| crystal | symmetry | case | functional | binding energy from the valence band top [eV] |
|---|---|---|---|---|
| melilite-type Ba₂MgO₇Si₂ | - | Si 2p3/2 level | HSE06 | 98.08 |
| SrGa4O7 | C2/c | Sr 3d5/2 core level | HSE06 | 129.45 |